First-principles data

- unsupported (111) nanosheet comprising 6 cationic layers of orthorhombic Pca21-HfO₂, polar axis c, with 1 × (OH⁻ added on the positive face and H⁺ added on the negative face) per 45 Å² cell: r²SCAN+rVV10 (remark: not checked against measurements) mean bond length of O bound to 2 cations (at the polarization's negative face) 2.00 Å, mean Bader charge of O bound to 2 cations (at the polarization's negative face) -1.28 e, mean bond length of O bound to 3 cations (at the polarization's negative face) 2.14 Å, mean Bader charge of O bound to 3 cations (at the polarization's negative face) -1.33 e, mean bond length of O bound to 4 cations (at the polarization's negative face) 2.17 Å, mean Bader charge of O bound to 4 cations (at the polarization's negative face) -1.33 e
- amorphous In-Ga-Zn-O (In:Ga:Zn = 2:3:1), O atom (neighbours Ga at 1.89 Å (which has 4 O), Ga at 2.03 Å (5 O), Zn at 2.10 Å (4 O), In at 2.41 Å (4 O); 2.1 Å from the defect) at an O vacancy (charge +1; the missing O was bonded to 1 In and 2 Ga; nearest metals In at 1.4 Å, Ga at 2.0 Å, Ga at 2.4 Å, In at 3.3 Å and Zn at 3.5 Å): HSE06 on r²SCAN geometries (remark: a learned potential made the glass; this form is never the stable one in HSE06) net s spin on the atom (in its PAW sphere) 0.007 electrons, net p spin on the atom (in its PAW sphere) 0.087 electrons
- cubic boron monoarsenide (F4̄3m, #216), Mn-on-B substitution: r2SCAN unpaired electrons (charge +1) 3, unpaired electrons (charge 0) 4, unpaired electrons (charge -1) 5, local moment on the Mn atom (charge +1, in its PAW sphere) 3.28 μB, local moment on the Mn atom (charge 0, in its PAW sphere) 3.56 μB, local moment on the Mn atom (charge -1, in its PAW sphere) 3.84 μB
- V_N near the Al₂O₃/Al₀.₂₅Ga₀.₇₅N(0001) interface, 6.1 Å into the Al0.25Ga0.75N from interface 2, the N face, (000-1), of Al0.25Ga0.75N against Al2O3, at a site bonded to 4 Ga: HISS (remark: one site in one model; the same calculation in HSE06 missed its lab check) transition level above valence band of Al0.25Ga0.75N (+1/-1) 3.97 eV
- bare Rh(111), C atom (in C3NiO3; bonded to O and Ni, and to Rh of the surface; one of 2 alike) of the adsorbed product of the step Ni(CO)4 → Ni(CO)3* + CO*, coverage 1.01 per nm²: r²SCAN+rVV10 (remark: the product may have lower forms) bond length C-O 1.17 Å, bond length C-Ni 1.95 Å, bond length C-Rh (to the surface) 1.93 Å, height above the adsorbate-free surface's top heavy atom 2.1 Å
- TaC (tantalum(IV) carbide) (Fm3̄m, #225), vacancy-assisted Fe migration, on Ta's site, paired with a vacancy of Ta, rich limits set by the pure elements or spontaneous vacancies, ignoring other compounds: optB86b-vdW on r²SCAN geometries (remark: the same calculation in r2SCAN missed its lab check; diffusion in real samples may be far faster) activation energy of diffusion with equilibrium vacancies (Ta-rich) 7.44 eV, activation energy of diffusion with equilibrium vacancies (C-rich) 6.84 eV
- bilayer of H-WSeTe (Se-W-Te from the bottom) on H-WSeTe (Te-W-Se from the bottom) in AbA BaB stacking, sites lettered from the bottom, anions in capitals: HSE06 on r²SCAN+rVV10 geometries (remark: not checked against measurements) calculated band gap 1.38 eV
- first intermediate of Ge–Si bond scission in GeH₂F-SiH₃ (SiGe cluster model) by aqueous OH⁻, 3 further explicit waters, etchant at 1 mol/L, associative path; at this point: adduct: ωB97M-V/SMD//B3LYP-D4 Ge-Si Wiberg bond order (bond to the leaving group) 0.97, intrinsic atomic orbital charge on the central Ge 0.67 e, intrinsic atomic orbital charge on the leaving Si 0.40 e, Ge-O Wiberg bond order (new bond) 0.54
- 4H-carborundum, vanadium-on-Si substitution next to H at an interstitial site, 4H polytype, charge -2, spin 1, on the quasi-cubic site of Si, about Cs symmetry, nucleus: Si with 4 C at 1.82 to 1.91 Å, 3.08 Å from the atom with the most spin, mean of 2 alike: r²SCAN on HSE06 geometries (remark: the isotropic part lacks core polarization) isotropic ²⁹Si hyperfine coupling a -17.5 MHz, axial ²⁹Si hyperfine coupling b (A∥ = a + 2b) -0.77 MHz
- clean GaAs(110) surface under −1.5% in-plane strain, reaction AsH3(g) → AsH2* + H* (dissociative adsorption; AsH2 goes to the Ga atom and H to the As atom) at two bonded surface atoms (bare Ga and bare As), 1.31 nm² cell: ωB97M-V//r²SCAN+rVV10 (remark: r2SCAN+rVV10 missed its lab check on barriers) activation barrier (from the adsorbed state) 1.50 eV, transition-state energy (relative to the separated reactants) 0.84 eV, reverse barrier 1.02 eV
- otherwise H-saturated Si(001)(2×1) containing SB steps without rebonding, reaction Ge2H6(g) → GeH3* + GeH3* (dissociative adsorption) at two neighbouring atoms of a step's edge (bare Si and bare Si), 4.73 nm² cell: r²SCAN+rVV10 (remark: not checked against measurements) adsorption energy before reaction (negative if bound) -0.39 eV, reaction energy (from the separated reactants to the product) -2.43 eV
- the reaction Co(tmeda)Cl2* → Co(tmeda)Cl* + Cl* on Co/Si-terminated CoSi(100) precovered with 2.6 N(CH3)2 per nm², 1.56 nm² cell, tmeda: tetramethylethylenediamine: rev-vdW-DF2 (remark: this method missed its lab check on clean surfaces' barriers; any barrier to entering the layer is left out; no saddle was found on the path) energy of the proposed path's top relative to the gas-phase reactant -2.03 eV